First-principles data

Crystal	Symmetry	Case	Functional	Remark	Result
the gas-phase reaction HfCpCl3 + Si(OCH3)(OSiH3)3 → Hf(OSi(OSiH3)3)Cl3 + cyclo[CH(CH3)CHCHCHCH]	-	second reactant: a molecular model of a methoxy group; surface modeled: silica	ωB97X-D3(BJ)	-	Hf-C distance (reacting bond in the first reactant) 2.47 Å; Hf-C Mayer bond order (reacting bond in the first reactant) 1.82; Hirshfeld charge on the Hf in the first reactant 0.56 e; C-O distance (reacting bond in the second reactant) 1.42 Å; C-O Mayer bond order (reacting bond in the second reactant) 0.87; Hirshfeld charge on the C in the second reactant -0.02 e
reaction Al(CH3)2* → Al(CH3)* + CH3* on Al/Ni-terminated NiAl(110) precovered with 6.4 CH per nm²	-	cell cross-section 0.94 nm^2	optB88-vdW//rev-vdW-DF2	the same calculation in rev-vdW-DF2 missed its lab check on clean surfaces' barriers; the layer has a lower arrangement that the search missed	activation barrier from the adsorbed reactant 0.47 eV; energy of the transition state less that on the clean surface, both relative to the gas -0.28 eV
Ta	Im-3m, No. 229	substrate-free layer, 1.17 nm thick, parallel to the (110) plane, 5-atomic-layer slab, ordered Cl adsorption on the top side at a coverage of 6.5 × 10¹⁴ atoms/cm², conduction along [001] at 300 K	r2SCAN meta-GGA	not checked against measurements	ballistic conductance per width 20.8 G₀/nm; ballistic conductance per cross-sectional area 1.38 ×10¹⁵ S/m²; ratio to the bulk's ballistic conductance per area 0.784; ratio to the bulk's conductivity (at the same constant relaxation time) 0.666; ratio to the clean film's ballistic conductance (along the same crystal direction) 0.894
CH2 adsorbed on bare monoclinic HfO2(-111)	-	coverage 0.76 per nm², intact	ωB97M-V//r2SCAN+rVV10	not checked against measurements; a bond of the surface opens	adsorption energy (negative if bound) -3.25 eV
Si3H8 adsorbed on the CH2CHCH2-precovered Si-terminated CoSi2(111) surface (6.3 CH2CHCH2/nm²)	-	cell cross-section 1.12 nm^2	rev-vdW-DF2	the surface itself rearranges; the search may have missed a lower arrangement of the layer	net Bader charge on the adsorbate 0.01 e; work function change on adsorption 0.07 eV; highest harmonic wavenumber of the adsorbate 2170 cm-1
solution-phase reaction Si(NH2)3(NHSiF3) + H3PO4 → SiF3(NH2) + Si(NH2)3(OP(O)(OH)2) with water as the solvent	-	in pure water, 1 M undissociated molecules, continuum solvation only	ωB97M-V/C-PCM//B3LYP-D4	checked against only a few measurements	Gibbs energy of reaction at 25 °C -64.0 kJ/mol
amorphous InGaZnO4 (cooled at 3 K/ps)	-	O atom (bonded to 3 In and 1 Zn; 3.26 Å from the defect) at interstitial H (charge -1; as a hydroxyl; nearest metals Ga at 2.4 Å, Zn at 2.6 Å, Ga at 2.6 Å, In at 2.7 Å and In at 2.9 Å)	r2SCAN meta-GGA	such values missed their lab check; a learned potential made the glass; metals trap two of the electrons, and in HSE06 such forms are almost never as stable as charge +1; includes a lasting rearrangement of the glass	quadrupole coupling C_Q of ¹⁷O -1.87 MHz; field-gradient asymmetry η 0.52
GaP	F-43m, No. 216	zirconium replacing gallium at the intrinsic stacking fault on the (111) plane, defect charge of +1	PBEsol on rescaled r2SCAN geometries (VASP)	not checked against measurements; uncertain by about 0.005 eV from the potential step across the fault	segregation energy (on the site nearest the fault plane, negative if bound, from the side of the polar fault on which the guest's energy is lower) -0.148 eV